r²SCAN predicts that a Zn atom (bonded to 3 O; to 4 O without the defect; 2.75 Å from the defect) at interstitial H (charge -1; as a hydroxyl; nearest metals In at 2.4 Å, In at 2.6 Å, Zn at 2.7 Å, Zn at 2.7 Å and In at 2.8 Å) in amorphous In-Zn oxide (In:Zn = 2:1) (remark: such values missed their lab check; a learned potential made the glass; it may ionize in a larger cell; metals trap two of the electrons, and in HSE06 such forms are almost never as stable as charge +1) has a quadrupole coupling C_Q of ⁶⁷Zn of 31.8 MHz and a field-gradient asymmetry η of 0.71.
ωB97X-D3(BJ) predicts that the product complex of the vapor-phase ligand redistribution TaH(CH3)3Cl + SiH4 → TaH2(CH3)3 + SiH3Cl (calculated as a singlet) has an entropy at 298 K and 1 bar relative to the separated reactants of -154.3 J/(mol K), a Ta-Si distance (additional bond between the two reactants) of 2.64 Å, a Ta-Si Mayer bond order (additional bond between the two reactants) of 0.64, a Ta-H distance (additional bond between the two reactants) of 1.81 Å, a Ta-H Mayer bond order (additional bond between the two reactants) of 0.59 and a H-Si distance (additional bond between the two reactants) of 1.74 Å.
HSE06-D3(BJ)//r2SCAN+rVV10 predicts that the reaction O-H* + O-GeBr3* → (O)2GeBr2* + HBr (later ligand exchange; following O-H* + GeBr4 → O-GeBr3* + HBr; the grafted Ge is bonded to one O of the surface) on amorphous SiO2 with 4.1 OH per nm² (1.45 nm² cell) (remark: r2SCAN+rVV10 missed its lab check on barriers; one patch of a glass that a learned potential made) has an activation barrier of 1.35 eV and a reverse barrier (from the adsorbed products) of 0.55 eV.
r2SCAN+rVV10//rev-vdW-DF2 predicts that the dissociation of adsorbed HCHO to adsorbed CH2 and O on Ru(0001) with 2.5 preadsorbed acetylacetonate ligands per nm² (1.59 nm² cell, acac: acetylacetonate) (remark: the same calculation in rev-vdW-DF2 missed its lab check on clean surfaces' barriers; the barrier may be too high, as the path starts above the reactants' lowest state) has an activation barrier from the adsorbed reactant of 0.96 eV and a reverse activation barrier from the separately adsorbed products of 2.06 eV.
DD-PBE0 on HSE06 geometries predicts that a Si vacancy defect complexed with a substitutional P impurity at the Si site in 3C-SiC (F-43m, No. 216) (3C polytype, charge 0, spin 3/2, about Cs symmetry, nucleus: C with 3 Si at 1.83 to 1.84 Å, 3.38 Å from the atom with the most spin, mean of 2 alike) has an isotropic ¹³C hyperfine coupling a of 40.9 MHz, an axial ¹³C hyperfine coupling b (A∥ = a + 2b) of 18.5 MHz and a net spin on the atom (in its Voronoi cell) of 0.640 electrons.
r²SCAN predicts that an O atom (bonded to 4 In; 3.38 Å from the defect) at interstitial H (charge +1; as a hydroxyl; nearest metals In at 2.3 Å, In at 2.6 Å, In at 2.7 Å, In at 2.7 Å and Ga at 3.0 Å) in amorphous In-Ga oxide (In:Ga = 2:1) (remark: not checked against measurements; a learned potential made the glass; without the cell's charged background, about 0.2 eV higher per unit of positive charge; with the core hole its sign may differ) has an initial-state O 1s binding-energy shift (relative to its element's mean in the defect-free film) of 0.05 eV and an initial-state O 1s binding-energy shift (relative to the same atom without the defect) of 0.07 eV.
r²SCAN gives Zn migration by the vacancy mechanism in CoSi2 (Fm-3m) (on Si's site, paired with a vacancy of Si) (remark: this method missed its lab check; a structure wasn't relaxed in its final electronic state; an upper bound) an activation energy of diffusion at a fixed vacancy concentration of 1.31 eV.
RPBE//r2SCAN+rVV10 gives the etch reaction CuCl(s) + CH3OH(g) → Cu(OCH3)(g) + HCl(g) of CuCl(s) (F-43m) (remark: only r2SCAN+rVV10 has a lab check's verdict) an overall reaction energy per atom removed of 2.58 eV.